Computed values

compound; space group; case; theory; result
AlMgCa; P-62m; In_{Al} (next to 6 Ca and 3 Mg), 1 in 9; optB86b-vdW; density of states within about 0.4 eV of the Fermi level 0.539 states/eV per atom
PdZn3Ir4La4; P2/m; -; PBEsol; "density of states within about 0.4 eV of the Fermi level 0.585 states/eV per atom; shear modulus (Hill average) 40.22 GPa; Young's modulus (Hill average) 109.6 GPa; highest zone-centre vibration of the computed cell 245.8 cm⁻¹; energy of mixing from LaIrPd and LaIrZn in the Imma structure -31.21 meV/atom; Poisson's ratio (Hill average) 0.363"